* hexagonal CaIn$_2$ [P6$_3$/mmc]: r2SCAN lightness (L*) 86, a* (CIELAB colour) 0.00, color parameter b* 3, C* value in CIELAB color space 3
* orthorhombic Mg$_6$NiRh$_5$ [Immm]: r2SCAN lightness (L*) 81, a* (CIELAB colour) 0.00, color parameter b* 3, C* value in CIELAB color space 3
* orthorhombic CaRh$_2$Al$_3$ [Cmcm]: r2SCAN lightness (L*) 78, a* (CIELAB colour) -1, color parameter b* 14, C* value in CIELAB color space 14
* hexagonal LaIr$_3$Ge$_2$ [P6/mmm]: r2SCAN lightness (L*) 81, a* (CIELAB colour) -2, color parameter b* 15, C* value in CIELAB color space 15
* tetragonal MgAg$_2$ [I4/mmm]: r2SCAN lightness (L*) 96, a* (CIELAB colour) -8, color parameter b* 22, C* value in CIELAB color space 24
* ThCr2Si2-type PrNi$_2$As$_2$: r2SCAN lightness (L*) 74, a* (CIELAB colour) 6, color parameter b* 9, C* value in CIELAB color space 11
* hexagonal LaAl$_3$ [P6$_3$/mmc]: r2SCAN lightness (L*) 84, a* (CIELAB colour) 2, color parameter b* 1, C* value in CIELAB color space 2
* monoclinic Y$_3$Pd$_2$Al$_4$ [C2/m]: r2SCAN lightness (L*) 79, a* (CIELAB colour) 0.00, color parameter b* 12, C* value in CIELAB color space 12
* Sc3CSb [Cmcm]: r2SCAN lightness (L*) 70, a* (CIELAB colour) -1, color parameter b* -1, C* value in CIELAB color space 2
* tetragonal Hf$_2$Ru$_5$GeB$_2$ [P4/mbm]: r2SCAN lightness (L*) 73, a* (CIELAB colour) 1, color parameter b* -3, C* value in CIELAB color space 3
* tetragonal SrYMg$_2$ [P4/mmm]: r2SCAN lightness (L*) 74, a* (CIELAB colour) 5, color parameter b* -5, C* value in CIELAB color space 7
* rhombohedral NiPd$_4$ [R$\bar{3}$m]: r2SCAN lightness (L*) 86, a* (CIELAB colour) 1, color parameter b* 3, C* value in CIELAB color space 3
* MgSc2Ta3N6 [C2/m]: r2SCAN lightness (L*) 82, a* (CIELAB colour) -4, color parameter b* 12, C* value in CIELAB color space 12
* orthorhombic ordered Sr$_{0.5}$Ca$_{0.5}$Ag [Pmma]: r2SCAN lightness (L*) 84, a* (CIELAB colour) 3, color parameter b* 1, C* value in CIELAB color space 3
* monoclinic Y$_6$As$_2$P$_3$S [C2/m]: r2SCAN lightness (L*) 64, a* (CIELAB colour) 0.00, color parameter b* 0.00, C* value in CIELAB color space 0.00
* orthorhombic Mg$_3$AuZn$_2$ [Cmmm]: r2SCAN lightness (L*) 96, a* (CIELAB colour) -2, color parameter b* 5, C* value in CIELAB color space 6
* orthorhombic SrNiZrS$_3$ [Cmcm]: r2SCAN lightness (L*) 67, a* (CIELAB colour) 2, color parameter b* 4, C* value in CIELAB color space 4
* tetragonal BaCuBi$_2$ [P4/nmm]: r2SCAN+rVV10 lightness (L*) 62, a* (CIELAB colour) 13, color parameter b* -11, C* value in CIELAB color space 17
* YNbB4 [P6/mmm]: r2SCAN lightness (L*) 77, a* (CIELAB colour) 1, color parameter b* 3, C* value in CIELAB color space 3
* orthorhombic Sc$_2$GaAl$_2$ [Amm2]: r2SCAN lightness (L*) 77, a* (CIELAB colour) 0.00, color parameter b* 3, C* value in CIELAB color space 3
* cubic ScNi$_4$Ag [F$\bar{4}$3m]: r2SCAN lightness (L*) 83, a* (CIELAB colour) 0.00, color parameter b* 9, C* value in CIELAB color space 9
* tetragonal La$_2$Cu$_4$Al$_3$Sn [P$\bar{4}$m2]: r2SCAN lightness (L*) 77, a* (CIELAB colour) -2, color parameter b* 2, C* value in CIELAB color space 3
* orthorhombic Ag$_2$SbTe [Amm2]: r2SCAN lightness (L*) 78, a* (CIELAB colour) 6, color parameter b* 0.00, C* value in CIELAB color space 6
* YSi2 [P6/mmm]: r2SCAN lightness (L*) 87, a* (CIELAB colour) 0.00, color parameter b* 4, C* value in CIELAB color space 4